crystal	symmetry	functional	result
AcUS4	C2/c	r2SCAN+rVV10	convex hull distance ΔE<sub>hull</sub> 122 meV per atom; cohesive energy of the solid 5.60 eV atom⁻¹; density ρ 6.23 g/cc; formation energy per atom including spin-orbit coupling -1.918 eV atom⁻¹
O<sub>24</sub>Pd<sub>5</sub>Sr<sub>15</sub>	R32	r2SCAN meta-GGA	average atomic basin volume of strontium from Bader analysis 16.4 Å3; average atomic basin volume of palladium from Bader analysis 12.1 Å3; average atomic basin volume of oxygen from Bader analysis 13.9 Å3
VAgGa	P4/nmm	r2SCAN meta-GGA	magnetic moment 0.0 μ_B/atom
Mg<sub>2</sub>Pd<sub>2</sub>Zn<sub>3</sub>	C2/m	r2SCAN meta-GGA	average atomic basin volume of magnesium from Bader analysis 6.4 Å3; average atomic basin volume of palladium from Bader analysis 24.8 Å3; average atomic basin volume of zinc from Bader analysis 17.0 Å3
LiCe2AgO2Te2	P-4m2	r2SCAN meta-GGA	spacing between the uppermost valence band and the next one of like spin 0.00 eV; ΔE to VB top of opposite spin 0.92 eV
Co<sub>2</sub>NbNi	P4/mmm	r2SCAN meta-GGA	magnetic moment 0.2 μ_B/atom
Fr<sub>2</sub>O<sub>7</sub>P<sub>2</sub>Sr	C2/c	r2SCAN meta-GGA	d<sub>NN</sub>(P–O) 1.52 Å; d<sub>NN</sub>(Sr–O) 2.50 Å; d<sub>NN</sub>(Fr–O) 3.12 Å
Zn2ScAsO6	C2/c	r2SCAN meta-GGA	bulk modulus B<sub>0</sub> 164 GPa
Ag<sub>9</sub>Sr<sub>2</sub>Zn<sub>6</sub>	P6/mmm	r2SCAN meta-GGA	formation energy from the elements -0.1 eV atom⁻¹
NaNp<sub>2</sub>O<sub>8</sub>Pa	C2	r2SCAN meta-GGA	hole effective mass at 20° from the a* axis 10 m₀; hole mass along the b-axis 11 m₀; hole eff. mass (20° from c) 18 m₀
CuK<sub>2</sub>Te<sub>2</sub>	C2/m	r2SCAN+rVV10	C<sub>abs</sub>/V of a small sphere in water (400–700 nm) 4.4 μm²/μm³; C<sub>abs</sub>/V of a small sphere in water (700–1350 nm) 22 μm²/μm³
Cm2AuP2O	C2/m	r2SCAN meta-GGA	average QTAIM atomic volume of Cm 18.7 Å3; average atomic basin volume of gold from Bader analysis 23.2 Å3; average atomic basin volume of phosphorus from Bader analysis 22.1 Å3; average atomic basin volume of oxygen from Bader analysis 12.6 Å3
As<sub>2</sub>La<sub>2</sub>OSc<sub>2</sub>	I4/mmm	r2SCAN meta-GGA	λ<sub>dip</sub> (reflectance) 550 nm; reflectance at the dip 21 %
Al<sub>4</sub>LaO<sub>12</sub>Y<sub>3</sub>	R32	HSE06 hybrid DFT	calculated band gap including spin-orbit coupling 6.49 eV
Al<sub>4</sub>Ni<sub>5</sub>Ta	P4/mmm	r2SCAN meta-GGA	single-crystal elastic constant C11 237 GPa; single-crystal elastic constant C12 165 GPa; single-crystal elastic constant C13 159 GPa; single-crystal elastic constant C33 249 GPa; single-crystal elastic constant C44 133 GPa; single-crystal elastic constant C66 114 GPa
Cu<sub>2</sub>MgPdSc<sub>4</sub>	R-3m	r2SCAN meta-GGA	calculated energy gap 0.0 eV
BaIrF6	R-3	HSE06 hybrid DFT	magnitude of the largest Ir magnetic moment within atomic spheres 0.54 μ_B
Cr<sub>2</sub>FeO<sub>8</sub>Rb	Pnma	r2SCAN+U	d<sub>NN</sub>(Cr–O) 1.58 Å; d<sub>NN</sub>(Fe–O) 1.98 Å; d<sub>NN</sub>(Rb–O) 2.89 Å
ZnInF<sub>5</sub>·7H<sub>2</sub>O	P-1	r2SCAN+rVV10	hole mass m<sub>h</sub> at 3 degrees from [1−10] 20 m₀; hole mass m<sub>h</sub> at 16 degrees from [10−1] 23 m₀; hole mass m<sub>h</sub> at 14 degrees from [111] 47 m₀
AuY<sub>2</sub>Zn<sub>3</sub>	Fmmm	r2SCAN meta-GGA	mean atomic volume 20 Å^3/atom
Y2In3Al3	Pmmm	r2SCAN meta-GGA	electric field gradient V<sub>zz</sub> at Y -0.53 ×10²¹ V/m²; asymmetry parameter η of the Y EFG tensor 0.78
Ag<sub>2</sub>KO<sub>6</sub>Se<sub>2</sub>	P-1	r2SCAN meta-GGA	average net Bader charge per K atom 0.87 e; average net Bader charge per Ag atom 0.85 e; average net Bader charge per Se atom 2.01 e; average net Bader charge per O atom -1.10 e
CoO<sub>6</sub>TeW	P2<sub>1</sub>2<sub>1</sub>2	r2SCAN+U+rVV10	band-gap shift per unit pressure -34.3 meV/GPa; calculated dE_g/d ln V 2.36 eV; calculated logarithmic volume derivative of the minimum direct bandgap 2.70 eV; log-log slope of magnetic moment versus volume 0.04; bulk modulus under hydrostatic loading 68.8 GPa
GaH<sub>8</sub>N<sub>4</sub>Rb	P4/n	r2SCAN+rVV10	number of electrons in occupied 4p states per Rb atom 6.0; occupied Rb 4p band centre relative to the VBM -9.95 eV; number of electrons in occupied 4s states per Ga atom 0.8; occupied Ga 4s band centre relative to the VBM -7.38 eV; number of electrons in occupied 4p states per Ga atom 1.1; occupied Ga 4p band centre relative to the VBM -3.01 eV